First-principles data

formula; case; functional; remark; change in the electron barrier on polarization switching (pointing away from the electrode minus toward it) [eV]
a shorted capacitor of wurtzite AlN (0001) between IrO2-ended SrIrO3(001) electrodes; 8 cation planes thick, cubic perovskite SrIrO3 strained to fit the film, single domain; PBEsol with a finer k-mesh on r2SCAN+rVV10 geometries; "the same calculation in r2SCAN+rVV10 missed its lab check; an electrode reconstructed; an interface reacted; includes any change in the interface's bonding"; 0.45